{"formula": "Ba₂MnAu₃Sb₄", "sg": "P4̄m2, tetragonal", "xc": "r²SCAN+rVV10", "magnetic moment per atom [Bohr magnetons per atom]": 0.00}
{"formula": "CsNa2Cu2Cl6", "sg": "P-1", "xc": "r²SCAN+rVV10", "magnetic moment per atom [Bohr magnetons per atom]": 0.09}
{"formula": "cesium chromium tribromide", "sg": "C2/c, monoclinic", "xc": "r²SCAN+U+rVV10", "magnetic moment per atom [Bohr magnetons per atom]": 0.00}
{"formula": "Zr₂CrZn₁₆", "sg": "R3m, rhombohedral", "xc": "r2SCAN", "magnetic moment per atom [Bohr magnetons per atom]": 0.23}
{"formula": "ScZrCo", "sg": "Cm, monoclinic", "xc": "r2SCAN", "magnetic moment per atom [Bohr magnetons per atom]": 0.00}
{"formula": "KNaCuSi₄O₁₀", "sg": "P1̄, triclinic", "xc": "r²SCAN+U", "magnetic moment per atom [Bohr magnetons per atom]": 0.06}
{"formula": "Rb₃(O₂)F₂", "sg": "Immm, orthorhombic", "xc": "r2SCAN", "magnetic moment per atom [Bohr magnetons per atom]": 0.14}
{"formula": "K₂NiCl₅", "sg": "I4mm, tetragonal", "xc": "r²SCAN+U+rVV10", "magnetic moment per atom [Bohr magnetons per atom]": 0.12}
{"formula": "Cu5RhBr12", "sg": "C2/m", "xc": "r²SCAN+U+rVV10", "magnetic moment per atom [Bohr magnetons per atom]": 0.22}
{"formula": "Cs₄OsO₄", "sg": "I4/m, tetragonal", "xc": "r2SCAN", "magnetic moment per atom [Bohr magnetons per atom]": 0.00}
{"formula": "SrIn₂PaI₈", "sg": "P2/m, monoclinic", "xc": "r²SCAN+rVV10", "magnetic moment per atom [Bohr magnetons per atom]": 0.00}
{"formula": "Zr₆MnAu₂", "sg": "P6̄2m, hexagonal", "xc": "r2SCAN", "magnetic moment per atom [Bohr magnetons per atom]": 0.03}